First-principles data

| crystal | case | method | remark | result |
|---|---|---|---|---|
| OH-terminated amorphous HfO$_{2}$ (6.7 OH nm⁻²) | reaction Hf(NMe2)4 → HfC8H24N4(H)* (in which the surface's O-H bond parts, with what it took from the surface in brackets; Hf(NMe2)4 = tetrakis(dimethylamido)hafnium) at a full inhibitor layer of phenylphosphonic acid (bound by PhPO3H2 + OH* → PC6H5O3* + H* + H2O; 3.3 per nm²), lateral cell area 1.19 nm², under 10 Pa of gas | transition-state theory on ωB97M-V//r²SCAN+rVV10 | not checked against measurements; one patch of a glass that a learned potential made; the product can fall back, so it assumes a further step that takes 1 s; with estimated vibrations | log10 of the net rate per site in s⁻¹, ignoring competing reactions (150 °C) -15.2; log10 of the net rate per site in s⁻¹, ignoring competing reactions (250 °C) -16.2; log10 of the net rate per site in s⁻¹, ignoring competing reactions (350 °C) -17.0 |
| clean TiN(100) | reaction [C4H9S]* + Ru(EtCp)(NC4H4) → EtCp* + [C4H9S]Ru(NC4H4) (Ru(EtCp)(NC4H4) = (ethylcyclopentadienyl)(pyrrolyl)ruthenium) at a full inhibitor layer of butanethiol (bound by BuSH → C4H9S* + ½ H2; 5.6 per nm²), less one molecule per cell,, 1.78 nm² surface unit cell | r²SCAN+rVV10 | not checked against measurements; from a constrained structure, not a true saddle; its electronic state is in doubt; the reference layer relaxed to a lower form | transition-state energy (relative to the separated reactants) 4.07 eV; activation barrier (from the adsorbed state) 4.63 eV |
| methylated amorphous SiO$_{2}$ with 2.8 Si-CH$_{3}$/nm² and 1.4 OH/nm² (model of SiOCH) | reaction O-H* + Ru(EtCp)(NC4H4) → O-Ru(NC4H4)* + EtCpH (Ru(EtCp)(NC4H4) = (ethylcyclopentadienyl)(pyrrolyl)ruthenium), lateral cell area 1.45 nm², under 10 Pa of gas | transition-state theory on ωB97M-V//r²SCAN+rVV10 | r2SCAN+rVV10 missed its lab check on sticking probabilities; a lower path may exist; one patch of a glass that a learned potential made; the product can fall back, so it assumes a further step that takes 1 s; the slab may have a lower form | log10 of the net rate per site in s⁻¹, ignoring competing reactions (150 °C) -23.0; log10 of the net rate per site in s⁻¹, ignoring competing reactions (250 °C) -17.9; log10 of the net rate per site in s⁻¹, ignoring competing reactions (350 °C) -14.6; log10 of the net rate per site in s⁻¹, ignoring competing reactions (450 °C) -12.6 |
| bare W(110) | reaction Zr(NMe2)4 → Zr(NMe2)3* + NMe2* (Zr(NMe2)4 = tetrakis(dimethylamido)zirconium) at a full inhibitor layer of aniline (bound by aniline → C6H6N* + ½ H2; 2.7 per nm²), 1.48 nm² cell | optB88-vdW//r²SCAN+rVV10 | not checked against measurements | reaction energy (from the separated reactants to the adsorbed products) -0.44 eV |